{"compound": "half-Heusler LiMgSb", "system": "(1 1 0) surface", "method": "r²SCAN", "γ_surf [J/m2]": 0.15}